Simulation summary

When RhMn3Te8 (R-3m) is calculated with PBEsol+SOC, the calculated band-gap energy is 0.00 eV.

We ran MS0 on GeIr2LaP (100) (P4/nmm) (t_film = 8.3 Å) and found that its density of electronic states g(E) within roughly 0.2 eV on either side of the Fermi level is 0.550 states/eV per atom.

When AlGaK2Se4 (C2) is calculated with r²SCAN, the E_f is -1.21 eV atom⁻¹.

We ran HSE06 on Cu3Pt2 (110) (P42/m) (t_film = 8.2 Å) and found that its work function φ is 4.73 eV.